Computed values

r2SCAN+rVV10 gives polar orthorhombic (Pca21) Hf0.5Zr0.5O2 with Al on 6.25% of the cation sites and Ta on 6.25% of the cation sites ((001) film at 0% biaxial strain, one quasi-random Hf14Zr14Al2Ta2O64 cell) a mean Born effective charge of Al of 3.43 e, a mean Born effective charge of Hf of 5.24 e, a mean Born effective charge of Zr of 5.31 e, a mean Born effective charge of Ta of 6.18 e and a mean Born effective charge of O of -2.61 e.